| Formula | Symmetry | Method | Mixing enthalpy with respect to Pmma BaIrIn<sub>4</sub> and Pmma BaIrAl<sub>4</sub> [meV/atom] |
|---|---|---|---|
| monoclinic Ba-Ir-Al-In compound Ba<sub>2</sub>Ir<sub>2</sub>Al<sub>7</sub>In | No. 10 | HSE | 59.00 |